{"formula": "PPt₂Te₃", "sg": "P-3m1", "xc": "r2SCAN+D3(BJ)-ATM", "DOS within ~0.4 eV of E_F [states/eV per atom]": 0.298}
{"formula": "CInZr₃", "sg": "Cmcm", "case": "Sn at the In position, site fraction 1/6", "xc": "r2SCAN-L", "DOS within ~0.4 eV of E_F [states/eV per atom]": 0.632}
{"formula": "Au₂Cu", "sg": "I4/mmm", "case": "Hg at the Au position, site fraction 1/18", "xc": "r2SCAN", "DOS within ~0.4 eV of E_F [states/eV per atom]": 0.267}
{"formula": "AsLa₈Si₅", "sg": "I-4", "case": "neutral Xe interstitial defect, simulation box of 28 atoms", "xc": "r2SCAN", "DOS within ~0.4 eV of E_F [states/eV per atom]": 0.670}